Computed values

We ran DFT (PBEsol) on Ga$_{2}$Co$_{4}$FeSc in I4$_{1}$/amd and found that its largest site-resolved magnetic moment is 2.65 Bohr magnetons, its saturation magnetisation μ_0M_s is 0.62 T, its Fermi-level spin polarization magnitude is 82 % and its E(lowest non-FM order) − E(FM) is 48 meV per magnetic atom.
When Co2P in P-6 is calculated with r2SCAN meta-GGA, the largest site-resolved magnetic moment is 1.22 Bohr magnetons, the saturation magnetisation μ_0M_s is 0.00 T and the Fermi-level spin polarization magnitude is 0.00 %.
We ran r2SCAN meta-GGA on MoMg$_{2}$O$_{4}$ in Fd$\bar{3}$m and found that its largest site-resolved magnetic moment is 0.99 Bohr magnetons, its saturation magnetisation μ_0M_s is 0.00 T and its E(lowest non-FM order) − E(FM) is -2 meV per magnetic atom.
We ran r2SCAN meta-GGA on V$_{2}$TaO$_{4}$F$_{2}$ in P4$_{2}$/mnm and found that its largest site-resolved magnetic moment is 1.84 Bohr magnetons, its saturation magnetisation μ_0M_s is 0.57 T and its E(lowest non-FM order) − E(FM) is 20 meV per magnetic atom.
We ran r2SCAN meta-GGA on AmCsO$_{4}$ in P2$_{1}$/c (remark: the magnetic order is undecided) and found that its largest site-resolved magnetic moment is 2.21 Bohr magnetons, its saturation magnetisation μ_0M_s is 0.22 T and its E(lowest non-FM order) − E(FM) is 0.0 meV per magnetic atom.